Computed values

Crystal & Space group & Case & Functional & E$_{f}$ [eV per atom] & experimental value \\
\hline
Al$_{2}$Se$_{3}$ & #59 & non-spin-polarized & r2SCAN+rVV10 & -0.97 & Al2Se3 (phase not stated): formation enthalpy -135.5 kcal/mol (298 K, combustion microbomb calorimetry) \\
Ni$_{2}$Pd$_{7}$Te & #12 & - & r2SCAN meta-GGA & -0.05 & - \\
YGe$_{3}$N$_{5}$ & #187 & - & r2SCAN meta-GGA & -0.31 & - \\
Sc$_{5}$Pd$_{2}$Sb & #140 & - & DFT (PBEsol) & -0.76 & - \\
Sc5MgSi & P21/m & - & r2SCAN meta-GGA & -0.23 & - \\
Al$_{4}$Si$_{3}$ & #115 & - & r2SCAN meta-GGA & 0.03 & - \\
Y$_{3}$IrO$_{6}$ & #148 & - & r2SCAN meta-GGA & -3.05 & - \\
TiO2 & P-31m & - & r2SCAN meta-GGA & -3.24 & TiO2 (phase not stated): formation enthalpy -944.7 kJ/mol (298 K) \\
W$_{2}$Re$_{3}$C$_{5}$ & #187 & - & r2SCAN meta-GGA & 0.04 & - \\
Sc$_{4}$NbB$_{4}$O$_{3}$ & #164 & - & r2SCAN meta-GGA & -2.06 & - \\
TiMo$_{4}$Ga$_{2}$ & #10 & non-spin-polarized & r2SCAN meta-GGA & -0.22 & - \\
Mg$_{2}$WSe$_{4}$ & #12 & - & r2SCAN+rVV10 & -0.81 & - \\
ErY$_{3}$Cu$_{4}$Ge$_{4}$ & #6 & - & r2SCAN+rVV10 & -0.78 & - \\
ZnSnSe2 & P3m1 & - & r2SCAN+rVV10 & -0.56 & - \\
Zr2Nb4Mn12Ga9C9 & C2/m & - & r2SCAN meta-GGA & -0.33 & - \\
AgPt2O2 & Imma & - & r2SCAN meta-GGA & -0.36 & - \\
iron(II) molybdate (FeMoO4) & #65 & - & r2SCAN+U & -1.86 & FeMoO4 (phase not stated): formation enthalpy -255.3 kcal/mol (298 K) \\
Pd$_{15}$P$_{2}$ & #148 & - & r2SCAN meta-GGA & -0.27 & - \\
Cs$_{2}$Pt$_{3}$Se$_{4}$ & #69 & - & HSEsol & -0.89 & - \\
Ca$_{2}$MgO$_{3}$ & #36 & - & r2SCAN meta-GGA & -3.08 & - \\
Fr$_{5}$InTe$_{4}$ & #111 & - & r2SCAN+rVV10 & -1.03 & - \\
Zn$_{4}$PF$_{5}$ & #1 & - & r2SCAN+rVV10 & -1.98 & - \\
SrRu$_{2}$Si & #63 & - & r2SCAN meta-GGA & -0.41 & - \\
Sn$_{2}$BiF & #1 & - & r2SCAN+rVV10 & -0.90 & - \\
IrTa$_{2}$O$_{7}$ & #127 & - & r2SCAN+rVV10 & -2.25 & - \\
MgTaO & #166 & - & r2SCAN meta-GGA & -1.70 & - \\
Mn$_{2}$BiSb & #62 & - & r2SCAN meta-GGA & -0.14 & - \\
Ba$_{3}$Ni$_{2}$O$_{5}$ & #123 & - & r2SCAN+U & -1.92 & - \\
BiZn2Mn2GaTe4 & Imm2 & - & r2SCAN+rVV10 & -0.39 & - \\
Ni$_{2}$Co$_{2}$SeS$_{7}$ & #1 & - & r2SCAN meta-GGA & -0.41 & - \\
Na$_{5}$LiB$_{6}$O$_{12}$ & #1 & - & r2SCAN meta-GGA & -2.38 & - \\
Sr$_{2}$La$_{2}$O$_{5}$ & #63 & - & r2SCAN meta-GGA & -3.31 & - \\